Simulation summary

Pt7Au2 [P-31m]; r2SCAN+rVV10; density 20.90 g/cm³; energy above competing phases 43 meV/atom; cohesive energy 5.57 eV/atom; states at Fermi level 1.21 per eV per atom
Mg2VI6 [C2/m]; r2SCAN+U+rVV10; density 4.70 g/cm³; energy above competing phases 0 meV/atom
Hf4AlC2 [P63/mmc]; r2SCAN+rVV10; density 11.12 g/cm³; energy above competing phases 61 meV/atom; cohesive energy 7.36 eV/atom; states at Fermi level 0.33 per eV per atom
α-BeSO4; r2SCAN+rVV10; density 2.59 g/cm³; energy above competing phases -174 meV/atom; cohesive energy 5.05 eV/atom; vs expt.: density = 2.5 g/cm³ (tetragonal, 298 K)
ZrSn2O6 [P42/mnm]; r2SCAN; density 6.32 g/cm³; energy above competing phases 46 meV/atom; cohesive energy 5.66 eV/atom
ZrZn2 [P63/mmc]; r2SCAN; density 7.40 g/cm³; energy above competing phases 9 meV/atom; cohesive energy 3.23 eV/atom; vs expt.: ZrZn2 (cubic, Fd-3m): density = 7.16 g/cm³
Mg3Ni2Hg2 [Cmmm]; r2SCAN+rVV10; density 8.16 g/cm³; energy above competing phases 104 meV/atom; cohesive energy 2.49 eV/atom; states at Fermi level 0.56 per eV per atom
BaPt3Si [P4mm]; r2SCAN; density 12.63 g/cm³; energy above competing phases 21 meV/atom; cohesive energy 5.65 eV/atom; states at Fermi level 0.19 per eV per atom
La2Mn3FeSi4 [P-4m2]; r2SCAN; density 5.65 g/cm³; energy above competing phases 12 meV/atom; cohesive energy 4.68 eV/atom; states at Fermi level 0.27 per eV per atom
CsTbSe4 [P4/nbm]; r2SCAN; density 5.63 g/cm³; energy above competing phases -1 meV/atom
Ti4Al2CO [P-3m1]; r2SCAN; density 4.25 g/cm³; energy above competing phases 55 meV/atom; cohesive energy 5.72 eV/atom; states at Fermi level 0.40 per eV per atom
Hf2CSb [P63/mmc]; r2SCAN; density 11.77 g/cm³; energy above competing phases 23 meV/atom; cohesive energy 6.59 eV/atom; states at Fermi level 0.43 per eV per atom
LiRuO2 [Pnnm]; r2SCAN; density 6.70 g/cm³; energy above competing phases 93 meV/atom; cohesive energy 4.81 eV/atom; states at Fermi level 0.39 per eV per atom
MnFe5 [Cmmm]; r2SCAN; density 7.53 g/cm³; energy above competing phases 80 meV/atom; cohesive energy 4.35 eV/atom; states at Fermi level 0.74 per eV per atom
AgIn3P2Se2 [P-4m2]; r2SCAN+rVV10; density 5.26 g/cm³; energy above competing phases 12 meV/atom; cohesive energy 3.37 eV/atom
HfZrCu2Ga2 [P-6m2]; r2SCAN; density 9.11 g/cm³; energy above competing phases -2 meV/atom; cohesive energy 4.74 eV/atom; states at Fermi level 0.23 per eV per atom
TaV2C [P4/nmm]; PBEsol; density 9.97 g/cm³; energy above competing phases 75 meV/atom; states at Fermi level 0.75 per eV per atom
BaSr3Sn4O12 [Pm]; r2SCAN; density 6.57 g/cm³; energy above competing phases 10 meV/atom; cohesive energy 5.19 eV/atom
Sc3GeAs2 [Immm]; r2SCAN; density 4.79 g/cm³; energy above competing phases 96 meV/atom; cohesive energy 4.87 eV/atom; states at Fermi level 0.32 per eV per atom
Hf4GaN2 [P63/mmc]; r2SCAN; density 12.46 g/cm³; energy above competing phases 70 meV/atom; cohesive energy 6.69 eV/atom; states at Fermi level 0.47 per eV per atom
Mn13Fe2 [P-1]; r2SCAN; density 6.48 g/cm³; energy above competing phases 40 meV/atom; cohesive energy 3.38 eV/atom; states at Fermi level 0.56 per eV per atom
RbInTe2 [I4/mcm]; r2SCAN; density 5.05 g/cm³; energy above competing phases -65 meV/atom; cohesive energy 2.82 eV/atom
CuPN2 [I-42d]; r2SCAN; density 5.32 g/cm³; energy above competing phases 16 meV/atom; cohesive energy 4.48 eV/atom
LiLa3Ti4O12 [Cm]; r2SCAN+rVV10; density 5.70 g/cm³; energy above competing phases 15 meV/atom; cohesive energy 6.92 eV/atom; states at Fermi level 0.25 per eV per atom
MgNb3N4 [Cmmm]; r2SCAN; density 7.12 g/cm³; energy above competing phases 153 meV/atom; cohesive energy 6.24 eV/atom; states at Fermi level 0.32 per eV per atom
Cu2BeSiTe4 [I-42m]; r2SCAN+rVV10; density 5.64 g/cm³; energy above competing phases 33 meV/atom; cohesive energy 3.52 eV/atom
Li4UO5 [I4/m]; r2SCAN; density 5.78 g/cm³; energy above competing phases -21 meV/atom; cohesive energy 5.31 eV/atom
Tb5Ru2O12 [C2/m]; r2SCAN; density 7.84 g/cm³; energy above competing phases -31 meV/atom
NdCoSi3 [I4mm]; r2SCAN; density 5.88 g/cm³; energy above competing phases -2 meV/atom; states at Fermi level 0.34 per eV per atom
PtS-type PtO; r2SCAN; density 13.60 g/cm³; energy above competing phases 103 meV/atom; cohesive energy 4.63 eV/atom; vs expt.: density = 14.1 g/cm³
RbF·H2O [Pnma]; r2SCAN+rVV10; density 3.02 g/cm³; energy above competing phases -16 meV/atom; cohesive energy 3.67 eV/atom
Ho6Mn23 [Fm-3m]; r2SCAN; density 7.35 g/cm³; energy above competing phases -35 meV/atom; states at Fermi level 0.43 per eV per atom